{"formula": "HfZr3Ag2", "sg": "P4mm", "xc": "r2SCAN meta-GGA", "E_f [eV atom⁻¹]": -0.11}
{"formula": "Ca2PdO4", "sg": "Cmmm", "xc": "DFT-LDA", "E_f [eV atom⁻¹]": -2.28}
{"formula": "BaSrO8", "sg": "C2", "xc": "MACE-MPA-0 (machine-learned potential)", "E_f [eV atom⁻¹]": -1.30}
{"formula": "CuBO2", "sg": "C2/c", "xc": "MACE-MPA-0+D3(BJ) (machine-learned potential)", "E_f [eV atom⁻¹]": -1.59}
{"formula": "CsLiTe", "sg": "P-6m2", "xc": "RPA@r2SCAN", "E_f [eV atom⁻¹]": -1.24}
{"formula": "Mg2Pt4Zn2B", "sg": "I4/mmm", "xc": "DFT-LDA", "E_f [eV atom⁻¹]": -0.62}
{"formula": "BaSb", "sg": "P-6m2", "xc": "PET-OMAD-S (machine-learned potential)", "E_f [eV atom⁻¹]": -0.96}
{"formula": "CsRbK2O4", "sg": "C2", "xc": "MACE-MPA-0 (machine-learned potential)", "E_f [eV atom⁻¹]": -1.13}
{"formula": "Si5Ge3", "sg": "P1", "xc": "MS-PBEl", "remark": "doubtful: it includes the strain energy of another functional's geometry", "E_f [eV atom⁻¹]": 0.20}
{"formula": "Zr2AuAl2", "sg": "P4/mbm", "xc": "HSE06 hybrid DFT", "remark": "doubtful: it includes the strain energy of another functional's geometry", "E_f [eV atom⁻¹]": -0.66}
{"formula": "Mg2Zn2SSe3", "sg": "Pmm2", "xc": "r2SCAN meta-GGA", "E_f [eV atom⁻¹]": -1.18}
{"formula": "RbNaLi2Te2", "sg": "P4mm", "xc": "PET-OMat-S (machine-learned potential)", "E_f [eV atom⁻¹]": -1.02}
{"formula": "CsRbLi2S2", "sg": "P4mm", "xc": "DFT (PBEsol)", "E_f [eV atom⁻¹]": -1.23}
{"formula": "KNbS3", "sg": "R-3", "xc": "r2SCAN meta-GGA", "E_f [eV atom⁻¹]": -1.27}
{"formula": "HfTi2WN4", "sg": "Pmm2", "xc": "SevenNet-0 (machine-learned potential)", "E_f [eV atom⁻¹]": -1.35}
{"formula": "YZr2Rh3", "sg": "P4/mmm", "xc": "r2SCAN meta-GGA", "E_f [eV atom⁻¹]": -0.85}
{"formula": "BSi2P", "sg": "I-42d", "xc": "DFT-LDA", "remark": "doubtful: it includes the strain energy of another functional's geometry", "E_f [eV atom⁻¹]": -0.18}
{"formula": "ScTiNi4", "sg": "F-43m", "xc": "r2SCAN+rVV10", "E_f [eV atom⁻¹]": -0.40}
{"formula": "Sn2PtS4Se2", "sg": "P3m1", "xc": "rVV10", "E_f [eV atom⁻¹]": -0.42}
{"formula": "NbIrSi", "sg": "F-43m", "xc": "rSCAN", "E_f [eV atom⁻¹]": -0.83}
{"formula": "MgTiAuAg", "sg": "F-43m", "xc": "r2SCAN meta-GGA", "E_f [eV atom⁻¹]": -0.29}
{"formula": "Pb2C", "sg": "I-4m2", "xc": "OFR2", "E_f [eV atom⁻¹]": 0.97}
{"formula": "SrRh2GeP", "sg": "I4mm", "xc": "PET-OMAD-S (machine-learned potential)", "E_f [eV atom⁻¹]": -0.92}
{"formula": "Mg2Hg2STe3", "sg": "Pmm2", "xc": "HSE06 hybrid DFT", "E_f [eV atom⁻¹]": -0.70}
{"formula": "SrRuCdH6", "sg": "Cm", "xc": "rev-vdW-DF2", "E_f [eV atom⁻¹]": -0.28}
{"formula": "BeMgSi2P4", "sg": "I-4", "xc": "DFT (PBEsol)", "E_f [eV atom⁻¹]": -0.35}
{"formula": "Ta2TiWC2", "sg": "P3m1", "xc": "DFT-LDA", "remark": "doubtful: it includes the strain energy of another functional's geometry", "E_f [eV atom⁻¹]": -0.53}
{"formula": "LaIr2Al2", "sg": "I4/mmm", "xc": "MACE-MPA-0 (machine-learned potential)", "E_f [eV atom⁻¹]": -0.82}
{"formula": "CdSnAsSb", "sg": "R3m", "xc": "OFR2", "E_f [eV atom⁻¹]": -0.08}
{"formula": "CaSn2Te3", "sg": "P-3m1", "xc": "DFT (PBEsol)", "E_f [eV atom⁻¹]": -0.71}
{"formula": "Al2NP", "sg": "R3m", "xc": "SCAN+rVV10", "E_f [eV atom⁻¹]": -0.85}
{"formula": "BaMgGa2Al", "sg": "I-4m2", "xc": "r2SCAN meta-GGA", "E_f [eV atom⁻¹]": -0.43}